DFT results

Compound  Symmetry  Case  Theory  Remark  Result  experimental value
MnCaF₆  R3̄  biaxially strained by +1.5% in the (0001) plane  HSE  doubtful: two programs disagree under PBEsol  lattice parameter along the a axis 5.637 Å; unit-cell edge length c 13.97 Å  unstrained MnCaF6 (LiSbF6 type, R-3): a = 5.21, c = 14.13 Å
PtZnAs  F4̄3m  -  GGA-PBEsol  without LO-TO splitting  maximum zone-center phonon frequency (no LO-TO splitting) 163 cm^-1  -
AuCuPb₂O₄  P4/mmm  same cell size and shape as Ba₂CuAuO₄  LAK  -  calculated bandgap 0.00 eV  -
SnHgSe  Cmme  biaxially strained by -1% in the (001) plane  DFT-LDA  -  near-Fermi-level density of states (DOS, window half-width ≈ 0.2 eV) 0.151 states/eV per atom; strain energy E_s 2.242 meV atom⁻¹; mean in-plane stress σ_∥ (positive = tensile) -1.472 GPa  -
TaP  I41md  -2.4% uniaxial strain along [001]  revTPSS  -  cell volume per atom 15.3 A^3/atom  -
AlCu  Pm3̄m  biaxially strained by +2.4% in the (001) plane  GGA-PBEsol  doubtful  strain energy E_s -6.787 meV atom⁻¹  -
SnGe₃  R3m  under biaxial strain of +1.5% in the (0001) plane, other dimensions fixed  HSE  -  calculated bandgap 0.00 eV  -
Sn₂PtCdO₆  Cmmm  uniaxial strain ∥ [001]: -0.75%  MACE-MPA-0 (machine-learned potential)  -  strain energy E_s 0.410 meV atom⁻¹; uniaxial stress (tension positive) -1.339 GPa  -